According to PBEsol, the (11-20) surface of ZrWC2 (P-6m2) (4.6 Å film) has a workfunction of 3.66 eV.
At the PBE level, a (010) film of Ta2O5 (about 13 Å thick, with Se for the outermost O) shows a workfunction of 4.22 eV.
According to PBEsol, the cubic Al2Ti(111) surface (No. 225) (17.8 Å thin film) has a workfunction of 4.52 eV.
At the PBEsol level, the orthorhombic TiNbO4(100) surface (No. 65) (10.0 Å thin film) shows a workfunction of 4.84 eV.
According to PBE, a (001)-oriented slab of ScSb (scandium antimonide) (roughly 12 angstroms thick) has a workfunction of 4.28 eV.
At the r2SCAN+rVV10 level, the (010) surface of Hf2TiC3 (Cmmm) (13.5 Å film) shows a workfunction of 4.38 eV.
At the r2SCAN level, the alpha-zirconium monosilicide(100) surface (No. 62) (10.4 Å thin film) shows a workfunction of 2.58 eV.
According to PBE+D3(BJ), a sheet of Sn2GeTe2Se4 has a workfunction of 5.26 eV.
At the PBE level, a zinc dopant on an antimony site (Zn_Sb) in a sheet of BiSbSeTe2 (with 14.3% zinc) (remark: doubtful) shows a workfunction of 5.29 eV.
According to PBEsol, the tetragonal TiZrCN(110) surface (No. 123) (4.5 Å thin film) has a workfunction of 2.87 eV.
At the PBEsol level, the orthorhombic FeCoB2(010) surface (No. 26) (3.9 Å thin film) shows a workfunction of 4.74 eV.
At the r2SCAN level, the rhombohedral TaSiC2(11-20) surface (No. 160) (9.6 Å thin film) shows a workfunction of 4.00 eV.
According to LDA, the (100) surface of tetragonal Mn2Sb (dimanganese antimonide) (No. 129) (7.7 Å thin film) (remark: not the ground state; doubtful: the cells may differ in a second way, such as a distortion that only some of them made, so their differences needn't come from the stated change) has a workfunction of 4.33 eV.
At the PBE level, the trigonal barium disilicide(11-20) surface (No. 164) (6.1 Å thin film) shows a workfunction of 3.13 eV.
According to LDA, the orthorhombic Fe2PtNi(110) surface (No. 47) (4.2 Å thin film) has a workfunction of 5.26 eV.
According to r2SCAN, a two-dimensional structure of TaSe2 (tantalum diselenide) has a workfunction of 5.52 eV.
At the r2SCAN level, the hexagonal RuPt(11-20) surface (No. 187) (9.6 Å thin film) shows a workfunction of 4.88 eV.
According to LDA, the (110) surface of Fe3Sn (Fm-3m) (4.2 Å film) has a workfunction of 4.67 eV.
According to LDA, the B11 ZrAg(001) surface (No. 129) (19.6 Å thin film) has a workfunction of 4.17 eV.
According to LDA, the monoclinic PtCu3(100) surface (No. 10) (8.4 Å thin film) has a workfunction of 5.25 eV.
According to optB86b-vdW, the (001) surface of rock-salt YSe (Fm-3m) (17.1 Å film) has a workfunction of 2.85 eV.
At the r2SCAN+rVV10 level, the (110) surface of LiMg2Ag (Fm-3m) (4.7 Å film) shows a workfunction of 3.64 eV.
At the PBEsol level, the tetragonal AlCu(110) surface (No. 123) (7.9 Å thin film) shows a workfunction of 4.47 eV.
At the PBE level, the monoclinic Co2GeSi(001) surface (No. 4) (13.4 Å thin film) shows a workfunction of 4.34 eV.